Computed values

With r²SCAN+rVV10, we obtain for a surface O atom (bonded to 2 Ru, and to Hf of the adsorbate; 0.5 Å above the adsorbate-free surface's top heavy atom) beside intact adsorbed HfBr4 on Ru(0001)-(2×2) with 0.25 ML of O in hcp sites (adsorption density 0.99 nm⁻²) (remark: partly dissociated, with a bond stretched by over 18%; a bond of the surface opens) a minimum bond distance r_min(O–Ru) of 2.14 Å, a longest O–Ru bond length of 2.20 Å and a surface–adsorbate O–Hf bond length of 1.92 Å.